DFT results

Zn4STe3 (space group P3m1, trigonal) by CAM-B3LYP → computed E_g (direct) 3.909 eV
Hf2TiS4Se2 (space group Cm, monoclinic), -0.5% biaxial strain in the (001) plane by r2SCAN+D3(BJ) → computed E_g (direct) 0.536 eV
B2F3I3 (space group P-6), at 1 GPa by G0W0+BSE → binding energy of the lowest zero-momentum exciton 1.796 eV, n(589 nm) with excitonic effects 1.817
CoAlGe (space group P4/nmm, tetragonal) by r²SCAN → net magnetic moment μ 0.20 Bohr magnetons per atom
In2Zn2O5 (space group P-3m1, trigonal) by rev-vdW-DF2 → average volume per atom 12.1 A^3/atom
MnB4 (space group Immm, orthorhombic), spins parallel by WC → net magnetic moment μ 0.11 Bohr magnetons per atom
SrIn (space group P63/mmc, hexagonal) by HSE06 → average volume per atom 42.1 A^3/atom
orthorhombic SrCuO2, +2% uniaxial strain along [010] by PBEsol+DMFT → highest long-lived on-site d-electron moment in the paramagnetic (PM) phase 0.932 Bohr magnetons, instantaneous d-shell moment (maximum over sites) 0.974 Bohr magnetons